Calculated properties

- Al$_{2}$SrSiO$_{6}$ (space group Cmcm, #63), temperature: 300: r²SCAN lattice thermal conductivity along the most conductive direction at 300 K (BTE, r2SCAN) 25.66 W/m·K, lowest directional κ$_{L}$ at 300 K (r2SCAN) 8.55 W/m·K, ratio of the largest to the smallest principal lattice thermal conductivity at 300 K calculated with r2SCAN 3.0, direction-averaged phonon thermal conductivity of the isotopically pure crystal at 300 K from the Boltzmann transport equation with r2SCAN 19.49 W/m·K, r2SCAN average phonon linewidth-to-frequency ratio at 300 K 0.9 %, Wigner coherence term as a fraction of the total lattice thermal conductivity at 300 K (r2SCAN, Boltzmann transport) 4 %
- ScHgCsSe$_{3}$ (space group Cmcm, #63): r2SCAN with spin-orbit coupling r²SCAN spin-splitting energy ΔE at the VBM 0.000 meV, valence-band-edge Rashba constant calculated with r²SCAN 0.00 eV Å, CB-edge spin splitting Δ$_{c}$ from r2SCAN 0.000 meV, r2SCAN Rashba coefficient α$_{R}$ at the CBM 0.00 eV Å, valence-band-edge valley splitting calculated with r²SCAN 0.000 meV
- CaY3Pd4 (space group Im-3m): GGA-PBEsol volume 21 Å³/atom
- Sn$_{2}$Cs$_{2}$O$_{3}$ (space group R$\bar{3}$m, #166): r2SCAN+rVV10 mass per unit volume 5.16 g/cm³, decomposition energy (negative if stable) 16 meV/atom, E$_{coh}$ per atom 4.05 eV atom⁻¹; vs experiment: Sn2Cs2O3 (orthorhombic, Pnma): density 4.84 g/cm³